Computed values

transition-state theory on optB88-vdW//r²SCAN+rVV10 (no better than guessing on published processes) predicts that the initial uptake of B2H6 with no inhibitor on bare Si(100), with buckled dimers (p(2×2)) versus amorphous Si2N2O with 1.7 NH2, 3.4 OH and 3.4 NH per nm² (precursor partial pressure 10 Pa) (remark: r2SCAN+rVV10 missed its lab check on sticking probabilities; first steps on ideal surfaces, not a film's selectivity; one patch of a glass that a learned potential made; the limits are for a further step that takes 1 s or no time; the slab has a lower form; this approach missed its lab check on selectivity; uptake on Si2N2O may be too low; uptake on bare Si may be too low) has a lower limit of the log10 uptake rate ratio (bare Si/Si2N2O) at 400 °C of 2.9, a lower limit of the log10 uptake rate ratio (bare Si/Si2N2O) at 500 °C of 0.9, a lower limit of the log10 uptake rate ratio (bare Si/Si2N2O) at 600 °C of -0.7, an upper-bound log10 relative uptake rate on clean, unpassivated Si with respect to Si2N2O at 400 °C of 5.5, an upper-bound log10 relative uptake rate on clean, unpassivated Si with respect to Si2N2O at 500 °C of 4.8 and an upper-bound log10 relative uptake rate on clean, unpassivated Si with respect to Si2N2O at 600 °C of 4.2.